{"compound": "Hf0.5Zr0.5O2 with the monoclinic P21/c structure and dual cation substitution by In (3.12%) and Ta (3.12%)", "system": "zero stress, one Hf15Zr15InTaO64 special quasirandom structure (SQS)", "method": "HSE06 on r2SCAN+rVV10 geometries", "remark": "not checked against measurements", "relative energy (polar Pca2_1 phase = 0) [meV per formula unit]": -62.4}
{"compound": "MoSi2 film grown by thermal ALD from sequential MoF5 and Si2H6 exposures, in that order, on Si-terminated tetragonal-phase MoSi2(112)", "system": "doses: 10 Pa for 2 s then 100 Pa for 10 s, with 5 s purges", "method": "a mean-field microkinetic model on optB88-vdW//rev-vdW-DF2 (worse than guessing on published processes)", "remark": "this model missed its lab check; growth from the precursor alone may be false; saturation is unsure, as dense layers rebuild the surface; self-limited growth; the amount may depend on the film's assumed reach; growth that counts as self-limited may still rise with the dose", "net Mo growth per cycle at 400 °C [atoms/nm²]": 9.2, "net Si growth per cycle at 400 °C [atoms/nm²]": 18}
{"compound": "Ru2Al3 in the amorphous state", "system": "generated by melt quenching", "method": "r2SCAN on PBEsol geometries", "remark": "a learned potential made the glass", "rough Ru-derived fraction of the atom-projected DOS at the Fermi level [%]": 93, "rough Al-derived fraction of the atom-projected DOS at the Fermi level [%]": 7}
{"compound": "monoclinic HfO2", "space_group": "P2_1/c", "system": "complex formed by substitutional Al on the Hf site and a H interstitial defect, spin state with total moment 1 μB for defect charge +1 and 0 μB for defect charge 0", "method": "r²SCAN", "remark": "the same atoms are lower as another defect; one charge would lose its carrier to a band; such energies were too low in their lab check", "vertical emission energy for radiative capture of an electron by the defect in charge state +1 [eV]": 3.72}
{"compound": "gas-phase dissociative electron attachment e⁻ + GeMe3(NEt2) → GeMe2(NEt2)⁻ + CH3", "method": "ωB97M-V//ωB97X-D3(BJ)", "remark": "not checked against measurements", "0 K thermochemical limit for the reaction [eV]": 1.94}
{"compound": "paratellurite (TeO2)", "system": "substitutional Cr on the Te site", "method": "DD-RSH-CAM", "remark": "this method missed its lab check", "minimum stable charge state [e]": -2}
{"compound": "(0001) face of beta-Si3N4 bearing 6.0 fluorine atoms and 6.0 NH groups per square nanometer", "system": "etch step (*N)2(*NH)SiF + HF(g) + HF(g) → (*N)2SiF2···*NH2 + HF(g) (HF adding across the Si-N back bond (to *NH), with a second HF as the proton's relay), 1.50 nm² supercell", "method": "transition-state theory on HSE06-D3(BJ)//r2SCAN+rVV10 with a CCSD(T) cluster correction", "remark": "r2SCAN+rVV10 missed its lab check on barriers; a lower path may exist", "log10 k (k in s⁻¹, reaction from the adsorbed state, 25 °C)": -11.1, "log10 k (k in s⁻¹, reaction from the adsorbed state, 250 °C)": -2.0, "log10 k (k in s⁻¹, reaction from the adsorbed state, 600 °C)": 2.7}
{"compound": "conversion of adsorbed CH3CHO and adsorbed oxygen into adsorbed CH2CHO and adsorbed OH on Ru(0001)", "method": "harmonic transition-state theory on optB88-vdW//rev-vdW-DF2", "remark": "the same calculation in rev-vdW-DF2 missed its lab check on barriers", "lg(k_f/s⁻¹) at 200 °C, site-normalised, unit coverages": 1.8, "lg(k_f/s⁻¹) at 300 °C, site-normalised, unit coverages": 3.8, "lg(k_f/s⁻¹) at 400 °C, site-normalised, unit coverages": 5.3, "log10 k_b (s⁻¹ per site, unit coverages) at 300 °C": 6.3}
{"compound": "hcp Co", "space_group": "P6_3/mmc", "system": "V_Co-mediated Cu_Co diffusion, path: the lowest for long-range travel", "method": "RPBE", "barrier height for migration [eV]": 0.86}
{"compound": "Hf substituting for In, with H added, near the a-HfO2/a-In3GaZn2O8 interface", "system": "3.1 Å from interface 1 on the amorphous In3GaZn2O8 side", "method": "r²SCAN", "remark": "one site in one model; shallow levels aren't counted", "equilibrium charge state over the entire bandgap of amorphous In3GaZn2O8 [e]": 2}
{"compound": "gaseous In(dmap)", "system": "dmap: 1-dimethylamino-2-propoxo", "method": "PBE0-D3(BJ)", "In-O bond distance, center to ligand [Å]": 2.074, "In-N bond distance, center to ligand [Å]": 2.583, "partial charge on the central In from IAO population analysis [e]": 0.41, "QTAIM charge on the central In [e]": 0.67}
{"compound": "a-InGaZnO4 (low density, 5.53 g/cc)", "system": "O atom (bonded to 2 In and 1 Ga at 1.88 to 2.16 Å), undefected host, quenched structure no. 3", "method": "LAK on r2SCAN geometries", "remark": "such values missed their lab check; a learned potential made the glass", "nuclear quadrupole coupling constant C_Q of ¹⁷O [MHz]": 4.52}
{"compound": "cubic LuAl2", "space_group": "Fd-3m", "system": "native Lu interstitial, one host Al atom pushed out of its lattice position", "method": "LAK + defect scattering theory", "remark": "not checked against measurements; less reliable, as a host atom has left its site", "Δρ_0/c in the dilute limit [μΩ cm per at.%]": 50.1}
{"compound": "ZnO (P63mc) with La on 6.25% of the Zn sites (2.6×10²¹ cm⁻³)", "system": "periodic array of neutral dopants, at the undoped r2SCAN lattice, no spin-orbit coupling", "method": "HSE06 on r2SCAN geometries", "remark": "not checked against measurements", "host-core-aligned shift of the valence band maximum (VBM) with doping [eV]": 0.016, "unfolded spectral weight of the valence band maximum [%]": 76, "La character of the VBM [%]": 0.1, "doping-induced conduction band edge shift (aligned at the host cores) [eV]": -0.194, "retained spectral weight at the conduction band minimum (CBM) [%]": 87, "La character of the CBM [%]": 2.9}
{"compound": "WSe2-MoSe2-WSe2 sandwich structure with AbA-BaB-AbA stacking order", "system": "site letters run upward, cations lowercase and anions uppercase, layers constrained to equal in-plane lattice constants", "method": "r2SCAN+rVV10", "remark": "not checked against measurements", "absolute Γ-point VBM position (referenced to the vacuum above) [eV]": -5.203, "share of the VBM partial charge density in layer 1 from the bottom [%]": 24, "share of the VBM partial charge density in layer 2 from the bottom [%]": 52, "share of the VBM partial charge density in layer 3 from the bottom [%]": 24, "conduction band minimum at K relative to the top vacuum level [eV]": -3.971, "layer 1 contribution to the CBM (layers counted from the bottom) [%]": 0.00}
{"compound": "amorphous phase of In-Ga-Zn-O with 2:2:1 cation stoichiometry", "system": "O atom (bonded to 2 In and 2 Ga; 3.13 Å from the defect) at interstitial H (charge -1; as H on metal; nearest metals In at 1.8 Å, In at 2.1 Å, Ga at 3.3 Å, Zn at 3.4 Å and In at 3.6 Å)", "method": "r²SCAN", "remark": "not checked against measurements; a learned potential made the glass; usually not the lowest form at this charge; without the cell's charged background, about 0.2 eV higher per unit of positive charge; with the core hole its sign may differ", "ΔE_B(O 1s, initial state) with respect to the pristine-film O average [eV]": 0.25, "initial-state O 1s core-level shift (CLS) from the same atom's binding energy in the pristine structure [eV]": -0.32}
{"compound": "the gas-phase ion-pair formation e⁻ + CH2FBr → CH2Br⁺ + F⁻ + e⁻", "method": "B2GP-PLYP-D3(BJ)//ωB97X-D3(BJ)", "remark": "not checked against measurements", "0 K thermochemical limit for the reaction [eV]": 9.81}
{"compound": "alpha-quartz SiO2", "system": "substitutional Sc on the Si site, charge +1, spin 1, about C1 symmetry, nucleus: Si with 4 O at 1.61 to 1.66 Å, 1.66 Å from the atom with the most spin", "method": "PBEsol on HSE06 geometries", "remark": "a lower, rearranged state exists", "local spin population from Voronoi analysis [electrons]": -0.002}
{"compound": "SiH3(NMe2) adsorbed on 4H-SiC(0001), with one OH on each top Si atom", "system": "coverage 1.02 per nm², intact", "method": "RPBE-D3//r2SCAN+rVV10", "remark": "not checked against measurements; an idealized termination", "binding energy to the surface (negative if bound) [eV]": -0.46}
{"compound": "gaseous W(CO)(PH3)", "system": "name: carbonyl(phosphine)tungsten", "method": "PBE0-D3(BJ)//ωB97X-D3(BJ)", "remark": "not checked against measurements", "VIE [eV]": 6.71, "adiabatic ionization energy [eV]": 6.35, "vertical EA [eV]": 1.09, "adiabatic electron affinity [eV]": 1.16, "anion vertical detachment energy [eV]": 1.22}
{"compound": "cobalt–cadmium neutral-atom pair in isolation", "system": "spin-polarized (unrestricted), lowest state found", "method": "scalar-relativistic r2SCAN", "number of unpaired electrons (n_α − n_β) at r = 0.3 Å": 1, "number of unpaired electrons (n_α − n_β) at r = 0.35 Å": 1, "number of unpaired electrons (n_α − n_β) at r = 0.4 Å": 1, "number of unpaired electrons (n_α − n_β) at r = 0.45 Å": 3, "number of unpaired electrons (n_α − n_β) at r = 0.5 Å": 1, "number of unpaired electrons (n_α − n_β) at r = 0.6 Å": 1}
{"compound": "lutetium–osmium neutral-atom pair in isolation", "system": "minimum-energy electronic state among those found", "method": "scalar-relativistic r2SCAN", "HOMO level at 1 Å separation [eV]": -2.70, "HOMO level at 1.1 Å separation [eV]": -2.76, "HOMO level at 1.2 Å separation [eV]": -2.84, "HOMO level at 1.3 Å separation [eV]": -2.99, "HOMO level at 1.4 Å separation [eV]": -3.23, "HOMO level at 1.5 Å separation [eV]": -3.54}
{"compound": "cubic WN", "space_group": "Pm-3m", "system": "F interstitial defect, lowest-energy site, F kicks out N and occupies its site, F coordinated by 4 W and 1 N, host N displaced off-lattice", "method": "r²SCAN", "partial charge on fluorine from Bader analysis [e]": -0.80, "volume of the F atom's Bader basin [Å³]": 9.5}
{"compound": "substitutional sodium on an tungsten site in a-W4N", "system": "arithmetic mean over sites", "method": "RPBE on r2SCAN geometries", "remark": "not checked against measurements; a learned potential made the glass", "substitutional formation energy referenced to bulk Na and bulk W [eV]": 2.98}